HSE06 run on CaF2 (space group Fm-3m), O on F's site next to O on F's site, in its lowest form at each charge (remark: the supercell may bias an open shell's anisotropy; not checked against measurements) finished: thermodynamic transition level ε(+1/0) relative to the valence band maximum at a hydrostatic volumetric strain of -1.5% = 4.316 eV, thermodynamic transition level ε(+1/0) relative to the valence band maximum at a hydrostatic volumetric strain of +1.5% = 4.381 eV, charge transition level ε(+1/0) relative to the VBM at -2% biaxial strain in the (001) plane, most favorable defect orientation = 4.165 eV, charge transition level ε(+1/0) relative to the VBM at +2% biaxial strain in the (001) plane, most favorable defect orientation = 4.209 eV, (+1/0) charge transition level above the VBM at -1% strain under uniaxial stress along [110], most favorable defect orientation = 4.333 eV, (+1/0) charge transition level above the VBM at +1% strain under uniaxial stress along [110], most favorable defect orientation = 4.322 eV
HSE06 run on sphalerite (ZnS), V_S–Cl_S, most stable geometry for each charge state (remark: the pair may not be bound; not checked against measurements) finished: thermodynamic transition level ε(+3/+1) relative to the valence band maximum at a hydrostatic volumetric strain of -1.5% = 1.132 eV, charge transition level ε(+3/+1) relative to the VBM at -2% biaxial strain in the (001) plane, most favorable defect orientation = 1.052 eV, charge transition level ε(+3/+1) relative to the VBM at +2% biaxial strain in the (001) plane, most favorable defect orientation = 1.321 eV, (+3/+1) charge transition level above the VBM at -1% strain under uniaxial stress along [110], most favorable defect orientation = 1.179 eV, (+3/+1) charge transition level above the VBM at +1% strain under uniaxial stress along [110], most favorable defect orientation = 1.282 eV
HSE06 run on baddeleyite-type HfO₂, Cuᵢ–Sn_Hf, most stable geometry for each charge state (remark: not checked against measurements) finished: thermodynamic transition level ε(+1/-1) relative to the valence band maximum at a hydrostatic volumetric strain of -1.5% = 4.250 eV, thermodynamic transition level ε(+1/-1) relative to the valence band maximum at a hydrostatic volumetric strain of +1.5% = 4.024 eV, (+1/-1) charge transition level above the VBM at -2% biaxial strain in the (001) plane = 4.417 eV, (+1/-1) charge transition level above the VBM at +2% biaxial strain in the (001) plane = 3.852 eV, Fermi level above E_V at which the stable charge state changes between +1 and -1, at -1% strain under uniaxial stress along [100] = 4.193 eV, Fermi level above E_V at which the stable charge state changes between +1 and -1, at +1% strain under uniaxial stress along [100] = 4.061 eV
HSE06 run on 4H-SiC, Nᵢ–Si_C, most stable geometry for each charge state (remark: the pair may not be bound; its two charges lie on unlike sites or axes; not checked against measurements) finished: thermodynamic transition level ε(+1/-1) relative to the valence band maximum at a hydrostatic volumetric strain of -1.5% = 2.413 eV, thermodynamic transition level ε(+1/-1) relative to the valence band maximum at a hydrostatic volumetric strain of +1.5% = 2.239 eV, (+1/-1) charge transition level above the VBM at -2% biaxial strain in the (001) plane = 2.599 eV, (+1/-1) charge transition level above the VBM at +2% biaxial strain in the (001) plane = 1.892 eV, (+1/-1) charge transition level above the VBM at -1% strain under uniaxial stress along [100], most favorable defect orientation = 2.395 eV, (+1/-1) charge transition level above the VBM at +1% strain under uniaxial stress along [100], most favorable defect orientation = 2.234 eV